Calculated properties

- β-PtI₂: RPBE//rev-vdW-DF2 (remark: not checked against measurements) formation enthalpy (from solid Pt and I₂ gas) -0.1 eV atom⁻¹
- Cu₂Al₃ intermetallic in #164: r²SCAN+rVV10//rev-vdW-DF2 formation enthalpy -0.2 eV atom⁻¹